a CuInP2S6-type monolayer of CuScP2Se6, relaxed from a polar start, dipole pointing up; DFT-LDA (remark: the same calculation in r2SCAN+rVV10 missed its lab check; it has no polar well); signed offset of the mobile cation above the layer's midplane: -0.007 angstrom